{"compound": "monoclinic ZrO2", "space_group": "P21/c", "system": "Ge on Zr's site", "method": "r2SCAN with HSE06 band edges", "remark": "further charges may be stable", "transition level ε(0/2+) measured from the VBM [eV]": 0.82, "transition level ε(0/2+) measured down from the CBM [eV]": 4.38, "transition level ε(2-/0) measured from the VBM [eV]": 3.73, "transition level ε(2-/0) measured down from the CBM [eV]": 1.47}
{"compound": "Ag2W2O7", "space_group": "P-1, #2", "system": "N at the O position, Wyckoff position 2i (0.11, 0.14, 1.0)", "method": "HSE06 hybrid DFT", "transition level ε(-/0) measured from the VBM [eV]": 0.74, "transition level ε(-/0) measured down from the CBM [eV]": 2.12}
{"compound": "BN", "space_group": "F-43m, #216", "system": "vacancy on the N sublattice adjacent to C at the B position", "method": "PBE0", "remark": "C_B–v_N(-2) can rearrange into a lower defect; the host may rearrange around C_B–v_N(-2); C_B–v_N can rearrange into a lower defect; v_N can rearrange into a lower defect", "binding energy for C_B (q = -1) + V_N (q = -1) ⇌ (C_B-V_N) (q = -2) (energy released on pairing) [eV]": 3.55}
{"compound": "quartz (SiO2)", "space_group": "P3_221, #154", "system": "Zr at the Si position adjacent to Mg at the Si position", "method": "r2SCAN meta-GGA", "remark": "Mg_Si–Zr_Si(0) has rearranged away from the named sites; the host may rearrange around Mg_Si–Zr_Si(0)", "transition level ε(2-/0) measured from the VBM [eV]": 2.70}